CdCl2 [R-3m, rhombohedral], two-dimensional (2D) nanosheet, thickness of 4 layers by PBE+D3(BJ) → EA 4.38 eV